Computed values

reaction Si2Cl6* → SiCl2SiCl3* + Cl* on Si-terminated Mo3Si(110) precovered with 7.4 Cl per nm², 1.35 nm² cell
functional: harmonic transition-state theory on RPBE//rev-vdW-DF2
remark: the barrier may be too high, as the path starts above the reactants' lowest state; the layer rearranges into a higher form than its reference, and a lower one may exist; may be too fast, as any rise to the separated fragments isn't counted; the reactant is unbound in this method, so this means little
log10 of the forward rate constant in s⁻¹ (200 °C): -27.5
log10 of the forward rate constant in s⁻¹ (300 °C): -20.7
log10 of the forward rate constant in s⁻¹ (400 °C): -15.9

P-doped 180° (010) domain wall (P on the Hf site) in the polar orthorhombic Pca2_1 phase of Hf0.5Zr0.5O2, with the tetragonal pattern reversed and the polar layers in register, which is locally Pbca, cations ordered in planes that alternate along c, charge +1, defect at (0, 0, 0) of the non-polar parent's cell, one defect per 53 Å² of wall
functional: r2SCAN on r2SCAN+rVV10 geometries
remark: not checked against measurements; the defect partly reverses its neighbours; uncorrected for its images' field, which can attract the wall
binding energy to the wall (positive if they attract): -0.040 eV
size of its energy difference between the two domains: 0.001 eV

monoclinic hafnium dioxide in #14, (Mg_Hf + Nb_Hf) complex, charge 0, spin 1/2, about C1 symmetry, nucleus: Nb with 7 O at 1.84 to 2.31 Å, part of the defect, 4.24 Å from the atom with the most spin
functional: HSE06
remark: this charge is never the stable one
net spin on the atom (in its Voronoi cell): 0.000 electrons

clean AlAs(001)-c(4×4)β surface, reaction Al(CH3)3(g) → Al(CH3)2* + CH3* (dissociative adsorption) at the two atoms of one dimer (bare As and bare As), the dimer is the middle one of its block, 1.28 nm² cell
functional: HSE06-D3(BJ)//r2SCAN+rVV10
remark: its k-points omit Γ, so the gap may be too wide
computed gap of the thin slab with its surface states (before the step): 1.63 eV
highest occupied level of the slab (before the step, relative to vacuum): -5.55 eV
lowest unoccupied level of the slab (before the step, relative to vacuum): -3.92 eV
computed gap of the thin slab with its surface states (at the transition state): 1.16 eV
computed gap of the thin slab with its surface states (with the products adsorbed): 1.71 eV

bare Ir(111) slab, N atom (in C2H5N; bonded to 2 C, and to 2 Ir of the surface) of the adsorbed product of the step NMe2* → MeN=CH2* + H* (earlier: NMe2 is adsorbed alone), coverage 0.98 per nm²
functional: r2SCAN ΔSCF on r2SCAN+rVV10 geometries
remark: not checked against measurements; the product may have lower forms
core-level N 1s binding-energy shift (relative to N bonded to H and 2 C in gaseous HNMe2, after adding the adsorbate-free surface's work function): -0.82 eV
initial-state part of the N 1s shift (relative to N bonded to H and 2 C in gaseous HNMe2, after adding the adsorbate-free surface's work function): 3.52 eV
final-state (screening) part of the N 1s shift (relative to N bonded to H and 2 C in gaseous HNMe2, after adding the adsorbate-free surface's work function): -4.34 eV

originally adsorbate-free Si(100) with buckled dimer rows in p(2×2) order, with 0.8 S nm⁻² added by adsorption, 1.18 nm² cell
functional: RPBE//r2SCAN+rVV10
remark: r2SCAN+rVV10 missed its lab check on level shifts
shift of the vacuum level from the unmodified surface (against the potential deep in the slab): 0.06 eV

α-quartz SiO2(10-10) with 7.6 vicinal silanols per nm², reaction O-H* + AlMe3 → O-AlMe2* + CH4 (first ligand exchange), 1.31 nm² cell
functional: ωB97M-V//r2SCAN+rVV10 with a CCSD(T) cluster correction
remark: r2SCAN+rVV10 missed its lab check on barriers
activation barrier (from the adsorbed state): 0.66 eV
transition-state energy (relative to the separated reactants): -0.49 eV
reverse barrier (from the adsorbed products): 2.51 eV

NH2/NH-terminated β-Si3N4(0001) (6.0 and 6.0 nm⁻², respectively), reaction Al-N-H* + SiH2I2 → Al-N-SiH2I* + HI (next cycle's ligand exchange; following N-H* + AlMe3 → N-AlMe2* + CH4 and then N-AlMe2* + NH3 → N-AlMe(NH2)* + CH4 and then N-AlMe(NH2)* + NH3 → N-Al(NH2)2* + CH4; the grafted Al is bonded to one N and two NH2 of the surface), 1.50 nm² cell
functional: HSE06-D3(BJ)//r2SCAN+rVV10
computed gap of the thin slab with its surface states (before the step): 4.17 eV
highest occupied level of the slab (before the step, relative to vacuum): -5.02 eV
lowest unoccupied level of the slab (before the step, relative to vacuum): -0.85 eV
computed gap of the thin slab with its surface states (after the step, with any gaseous product gone): 4.47 eV
highest occupied level of the slab (after the step, with any gaseous product gone, relative to vacuum): -5.65 eV
lowest unoccupied level of the slab (after the step, with any gaseous product gone, relative to vacuum): -1.18 eV

a free-standing (101) film of 6 cation layers cut from anatase (I41/amd) TiO2, 2×1 cell, bare, doped with 1 Al for Ti and 1 interstitial H per 39 Å² cell, dopants in the middle layers
functional: r2SCAN+rVV10
remark: not checked against measurements
solution energy (taking up corundum and H2O and giving off rutile TiO2): 0.064 eV per Al
magnitude of the change on doping in the vacuum-level step: 0.03 eV

the gas-phase addition WOCl4 + HF → W(OH)Cl4F
functional: r2SCAN-D4//ωB97X-D3(BJ)
remark: not checked against measurements
reaction enthalpy at 298 K: -23.6 kJ/mol

CO2(a) → CO(a) + O(a) on the Ru(10-15) surface with a preadsorbed oxygen density of 8.9 atoms/nm², 1.35 nm² cell
functional: r2SCAN+rVV10//rev-vdW-DF2
remark: not checked against measurements; the layer rearranges into a higher form than its reference, and a lower one may exist; the search may have missed a lower arrangement of the layer
reaction energy (each species adsorbed separately): 0.09 eV

IGZO in #10, (N_O + H_i) complex, with its cations ordered, on the O site with 2 Ga + 2 Zn neighbours at a mean 2.03 Å, net spin 1 μB at charge +3 and 0 μB at charge +2, in a metastable form at charge +2
functional: DD-r2SCAN
remark: one charge is never the lowest (negative U); the pair isn't bound at some charges
transition level above valence band (+3/+2): 1.55 eV
transition level below conduction band (+3/+2): 2.53 eV

Cd-substituted InAlP2 (P-4m2, 6.25% of In atoms replaced, dopant density 6.8×10²⁰ cm⁻³), ordered alloy, periodic array of neutral dopants, at the undoped r2SCAN lattice, no spin-orbit coupling
functional: HSE06 on r2SCAN geometries
remark: not checked against measurements
Fermi level below the valence band edge (undoped host with as many holes in jellium): 0.233 eV

free-standing θ-Al2O3(001) slab (C2/m) with 6 cation layers, indexed on a 11.8 × 2.9 × 5.6 Å cell, 2×1 cell, with 3 H2O taken up on each face per 34 Å² cell
functional: r2SCAN+rVV10
remark: this method missed its lab check
energy change from the bare film (per H2O taken up, negative if favorable): -1.978 eV

NiF2 bulk phase in P42/mnm, etch reaction NiF2(s) + 2 PMe3(g) → NiF2(PMe3)2(g)
functional: HSE06-D3(BJ)//r2SCAN+rVV10
remark: only r2SCAN+rVV10 has a lab check's verdict
overall reaction energy per atom removed: 0.55 eV

4H-silicon carbide in #186, Os_Si defect, 4H polytype, charge -1, spin 1/2, on the hexagonal site of Si, about Cs symmetry
functional: HSE06
net spin on all the C atoms: 0.30 electrons
net spin on all the Os atoms: 0.38 electrons
net spin on all the Si atoms: 0.32 electrons

gaseous SnMe(OH)2, name: dihydroxo(methyl)tin
functional: binary-encounter-Bethe (BEB) theory on G0W0 levels//ωB97X-D3(BJ)
remark: this method missed its lab check
peak total electron-impact ionization cross section: 11.3 Å²

adsorbate-free Pt(111) surface, ordered monolayer of the carboxylic acid C13H23F3O2 (R-COOH → RCOO* + ½ H2, R = 12,12,12-trifluorododecyl), 3.75 molecules per nm², 1 per cell
functional: rev-vdW-DF2
remark: not checked against measurements
reaction energy per molecule (from the uncoated surface and the gas, negative if favourable): -1.24 eV
reaction energy per area (from the uncoated surface and the gas, negative if favourable): -4.7 eV/nm²
work function of the uncoated surface: 5.99 eV

interstitial O near the interface of amorphous ZrO2 on amorphous Al2O3, 0.2 Å into the amorphous Al2O3 from interface 2, bonded to 1 Al + 1 O + 2 Zr at charge 0, bonded to 2 Al + 1 Zr at charge -2
functional: HISS
remark: one site in one model; the defect moves or rebonds away from this site; not converged with the cell's size; its depth differs with its charge; the same calculation in HSE06 missed its lab check
effective correlation energy U (charge -1): -0.99 eV

single GaSe sheet on a polar monolayer In2Te3 substrate of the α-In2Se3 structure type, 2×2 on √3×√3 cells, rotated by 30°, the polar layer strained to fit, the polar layer's dipole towards GaSe, which lies on its fourfold side
functional: rev-vdW-DF2
remark: not checked against measurements
valence band maximum relative to the vacuum above: -4.841 eV
conduction band minimum relative to the vacuum above: -4.378 eV

tantalum trialuminide in #139, D022 structure, in tension along [111], other stresses relaxed
functional: PBEsol
remark: not checked against measurements; in r2SCAN an instability sets in before the peak
engineering tensile strain at the peak stress: 25 %

trinickel silicide in #221, vanadium diffusion by exchange with a vacancy, on Ni's site, paired with a vacancy of Ni
functional: r2SCAN
Bader charge of V (in the lowest state): 1.09 e
magnetic moment of V (in the lowest state): 1.02 μB
relaxation volume (in the lowest state): 0.8 Å³
shortest V-Ni distance (in the lowest state): 2.37 Å
shortest V-Si distance (in the lowest state): 2.50 Å

a-In–Ga–Zn–O with cation ratio In:Ga:Zn = 5:1:3, O atom (bonded to 3 In and 1 Zn; 2.24 Å from the defect) at interstitial H (charge -1; as H on metal; nearest metals In at 1.8 Å, In at 2.0 Å, Zn at 2.5 Å, Zn at 2.7 Å and In at 2.9 Å)
functional: LAK on r2SCAN geometries
remark: such values missed their lab check; a learned potential made the glass; usually not the lowest form at this charge
quadrupole coupling C_Q of ¹⁷O: 1.38 MHz

B at the coincidence interface of Cu(111) with Ta-terminated WC-type TaN(0001), one solute atom per 0.66 nm², matched at 4:3 surface cells, rotated by 30°, TaN strained by -0.6% and -0.6%
functional: r2SCAN
remark: not checked against measurements; an idealized interface, with no sites tried inside the TaN
segregation energy from an interstitial site in bulk Cu (negative if bound) (most stable site): -1.47 eV

aluminum nitride, (Ga_Al + Zr_Al) complex, charge 0, spin 1/2, about Cs symmetry, nucleus: Zr with 5 N at 2.06 to 2.72 Å, part of the defect and with the most spin
functional: r2SCAN on HSE06 geometries
remark: hardly checked against measurements for such a metal; much of the isotropic part may be the PAW potential's error; the isotropic part is numerically unsure by about 3 MHz; the orbital term is left out, and may be large; the isotropic part lacks core polarization; in a test radical the isotropic part was over 25% off the all-electron value
isotropic ⁹¹Zr hyperfine coupling a: 71.7 MHz

the reaction NH3* → NH2* + H* on Mo(321) precovered with 14.4 NH per nm², 1.11 nm² cell
functional: harmonic transition-state theory on rev-vdW-DF2
remark: this method missed its lab check on clean surfaces' barriers; the search may have missed a lower arrangement of the layer; any barrier to entering the layer is left out
log10 of the reaction probability per collision from the gas (300 °C, if the layer doesn't block it): -0.9

a-In–Ga–Zn–O with cation ratio In:Ga:Zn = 2:1:3, O atom (bonded to 1 In, 1 Ga and 2 Zn; 2.53 Å from the defect) at interstitial H (charge -1; as H on metal; nearest metals Zn at 1.7 Å, Ga at 1.8 Å, In at 2.6 Å, Ga at 3.0 Å and Zn at 3.0 Å)
functional: LAK on r2SCAN geometries
remark: such values missed their lab check; a learned potential made the glass; usually not the lowest form at this charge
quadrupole coupling C_Q of ¹⁷O: -2.23 MHz

P42/nmc tetragonal ZrO2:(Y,H), Y on 6.25% of cation sites, H on 3.12% of anion sites, stress-free, one quasi-random Zr30Y2O62H2 cell
functional: PBEsol
remark: not checked against measurements
mean optical permittivity: 5.55

individual Fe atom on the (211) surface of W
functional: transition-state theory on PBEsol
remark: the same calculation in r2SCAN+rVV10 missed its lab check on barriers
rate per path of hopping in the easiest direction (25 °C): 740 s⁻¹
rate per path of hopping in the easiest direction (100 °C): 63000 s⁻¹
rate per path of hopping in the easiest direction (250 °C): 1e+07 s⁻¹
rate per path of hopping in the easiest direction (400 °C): 1.7e+08 s⁻¹

Be-Sn co-doped h-BN-like AlN (4.17% Be, 4.17% Sn of cation sites), constrained to be planar, stress-free, one quasi-random Al44Be2Sn2N48 cell
functional: PBEsol
remark: not checked against measurements
lattice constant a: 3.299 Å
lattice constant c: 4.203 Å

gaseous In(MeCp)Me2, name: dimethyl(methylcyclopentadienyl)indium
functional: G0W0@ωB97X-D3(BJ)//ωB97X-D3(BJ)
remark: not checked against measurements
binding energy of occupied level 2 (counted from the highest, with levels of like energy grouped): 8.0 eV
binding energy of occupied level 3 (counted from the highest, with levels of like energy grouped): 9.6 eV
binding energy of occupied level 4 (counted from the highest, with levels of like energy grouped): 11.1 eV
binding energy of occupied level 5 (counted from the highest, with levels of like energy grouped): 12.1 eV
binding energy of occupied level 6 (counted from the highest, with levels of like energy grouped): 12.3 eV
binding energy of occupied level 7 (counted from the highest, with levels of like energy grouped): 13.0 eV

electron-impact ion-pair formation from gas-phase GeCl3(NCO) yielding GeCl3⁺ and NCO⁻
functional: CCSD(T)//ωB97X-D3(BJ)
remark: not checked against measurements
thermochemical threshold energy at 0 K: 8.88 eV